Computed values

Q: What does r2SCAN+rVV10 give for VSbP [P2, monoclinic]?
A: The V/N is 19.1 Å3/atom.

Q: What does r2SCAN+rVV10 give for TaCO₄ [Cmmm, orthorhombic]?
A: The V/N is 15.5 Å3/atom.

Task: estimate the r2SCAN meta-GGA result for ZnHfN (zinc hafnium nitride) [Pc, monoclinic].
Answer: V/N 12.8 Å3/atom

Task: estimate the r2SCAN meta-GGA result for NiPd6Sb [P4/nmm].
Answer: V/N 15.1 Å3/atom

Task: estimate the r2SCAN meta-GGA result for AgGaSiO5 [P4/nmm].
Answer: V/N 11.8 Å3/atom

Task: estimate the r2SCAN+rVV10 result for In₂SnO₄ (indium tin oxide) [P2₁/c, monoclinic].
Answer: V/N 14.7 Å3/atom

Task: estimate the r2SCAN meta-GGA result for Ag₂MgO₂ (silver magnesium oxide) [P4₁2₁2, tetragonal].
Answer: V/N 14.3 Å3/atom

Q: What does r2SCAN+rVV10 give for SbSiSe4 [P-1] (no spin)?
A: The V/N is 30.0 Å3/atom.

Q: What does r2SCAN+U give for CuMnInO₃ (copper manganese indium oxide) [R3m, rhombohedral]?
A: The V/N is 13.6 Å3/atom.

Q: What does r2SCAN meta-GGA give for Sr₂Lu₂O₅ (strontium lutetium oxide) [P2₁/m, monoclinic]?
A: The V/N is 14.8 Å3/atom.

Task: estimate the r2SCAN meta-GGA result for FeIn₂Te₄ (iron indium telluride) [Cm, monoclinic].
Answer: V/N 34.5 Å3/atom

Q: What does r2SCAN meta-GGA give for SrGa₂TiO₆ (strontium gallium titanium oxide) [R3m, rhombohedral] (spin-paired calculation)?
A: The V/N is 11.3 Å3/atom.

Task: estimate the r2SCAN meta-GGA result for Ba₂SnTe₃ (barium tin telluride) [P3̄m1, trigonal].
Answer: V/N 40.2 Å3/atom

Q: What does r2SCAN+rVV10 give for Au₂VSb (gold vanadium antimonide) [C2/m, monoclinic]?
A: The V/N is 19.3 Å3/atom.

Task: estimate the r2SCAN meta-GGA result for Zr₅FeAu₂ intermetallic [Cmcm, orthorhombic].
Answer: V/N 20.1 Å3/atom

Task: estimate the r2SCAN meta-GGA result for SrW5Ge3 [Pmma].
Answer: V/N 18.8 Å3/atom